crystal  symmetry  case  functional  surface energy γ [J/m^2]
hexagonal La2PtSe  P63/mmc  (11-20) surface plane, 10.3 Å film  PET-OMAD-S (machine-learned potential)  0.80